monoclinic OsRu3GeSi3 [P21] | r²SCAN | ρ: 10.04 g/cm³ | formation energy ΔEcp relative to the most competing phases: 44 meV atom⁻¹ | cohesive energy Ec: 6.08 eV/atom
orthorhombic Pd3Ni2Fe(111) [Cmmm] | r²SCAN | surface energy per unit area: 1.9 J/m2
monoclinic Sn2RbCsP2(101) [P21/m] | r²SCAN | surface energy per unit area: 0.2 J/m2
rhombohedral TlZrSc2P2S2 [R-3m] | r²SCAN | bulk modulus: 79 GPa
tetragonal WRh2O6 [P42/mnm] | r2SCAN+U | net magnetic moment μ: 0.0 Bohr magnetons per atom
orthorhombic Bi3SbS6 [Pmc21] | r2SCAN+D4 | bulk modulus: 31 GPa
tetragonal Al2MnTe4 [I-42m] | HSE06 | V/N: 32 A^3/atom
trigonal IrNa2N [P3112] | r²SCAN | ρ: 5.94 g/cm³ | cohesive energy Ec: 3.70 eV/atom | density of states at the Fermi level: 0.155 per eV per atom
orthorhombic Re7Zr2N14 [C2221] | PBEsol | net magnetic moment μ: 0.0 Bohr magnetons per atom
Mg2Hf [P-3m1], face: (0 0 1) | a learned potential, on slabs that it relaxed and DFT didn't | ⟨γ⟩_Wulff (MLIP-relaxed slabs, not DFT-relaxed): 1.09 J/m2 | fractional contribution of the dominant facet family to the Wulff surface area, using MLFF-relaxed rather than DFT-relaxed slabs: 35 % | flatness of the equilibrium crystal shape from slabs relaxed with a machine-learning potential rather than DFT: 1.12 | elongation of the equilibrium crystal shape from slabs relaxed with a machine-learned potential rather than DFT: 1 | Wulff particle sphericity Ψ (surface slabs relaxed by a machine-learning force field, not DFT): 0.94 | {001} contribution to the surface area of the equilibrium crystal shape (ECS), from slabs optimized with an ML potential rather than DFT: 21 %
orthorhombic BiZnHgI(001) [Pmma] | r2SCAN+rVV10 | valence band maximum below the vacuum level: 5.0 eV
tetragonal Bi3O2S3 [I4/mmm] | HSE06 | theoretical Eg^dir: 0.87 eV
tetragonal Cu4La4O4SeS3 [P4mm] | the study of doping limits (r2SCAN, against HSE06's band edges) | n-type Fermi-level limit below EC: 1.96 eV | p-type doping limit above the VBM: -0.43 eV
rhombohedral HfMg2O4 [R-3m] | HSE06 | theoretical E_gap: 5.6 eV
B20 CoSi(201) [P213], without spin polarization | r2SCAN+rVV10 | surface energy per unit area: 2.6 J/m2
MgVRuIr [F-43m] | r²SCAN | V/N: 14 A^3/atom